formula; space group; method; D_calc [g cm⁻³]; formation energy ΔE_cp relative to the most competing phases [meV per atom]; cohesive energy per atom [eV atom⁻¹]
LaAgCdAs2; P3m1; r2SCAN+rVV10; 7.06; -12; 3.80